First-principles data

Compound  Symmetry  Case  Theory  Result
cubic Rb2TlBiCl6  #225  with the lattice vectors of Cs2TlBiCl6  DFT (PBEsol)  mean nearest-neighbor separation 2.978 angstrom; mean bond length between the Rb site and its 12 nearest neighbours 3.998 angstrom
monoclinic ZrTiPt2Si4  #6  biaxially strained by +1.5% in the (010) plane, cell otherwise fixed  DFT (PBE)  mean nearest-neighbor separation 2.588 angstrom; minimum distance from Pt to its nearest neighbors 2.534 angstrom; maximum distance from Pt to its first-shell neighbors 2.807 angstrom